We ran PBEsol on In4B3P7 in Imm2 and found that its cell volume per atom is 18.4 Å^3/atom.
When Sn2Cd3Se2Te3 in Imm2 is calculated with PBEsol, the average DOS within approximately ±0.2 eV of the Fermi level is 0.189 states/eV per atom.
We ran rVV10 on S in Cmme (remark: doubtful: it relaxed to a cell whose proportions differ from the given one's by over 8%) and found that its calculated bandgap energy is 0.63 eV. Experimentally, S (Fddd) has a band gap of 2.6 eV (300 K).
We ran LDA on ZrTiSe3Te in Cm, monoclinic and found that its average DOS within approximately ±0.2 eV of the Fermi level is 0.241 states/eV per atom.
When Au3In4 in C2/m is calculated with PBEsol, the E_form is -0.23 eV atom⁻¹.
We ran DSH on SeS in P1, triclinic ((001)-plane biaxial strain: +2%) and found that its calculated minimum vertical band gap is 3.634 eV.
When Ti2Ta2Nb2C3 in C2/m, monoclinic ((001)-plane biaxial strain: +0.75%) is calculated with rev-vdW-DF2, the cell volume per atom is 13.8 Å^3/atom.
We ran rVV10 on C18H8B2N4O4 in P-1, triclinic (at a pressure of 1 GPa) (remark: doubtful: two programs disagree under rVV10) and found that its electron effective mass m* is 2.37 m₀.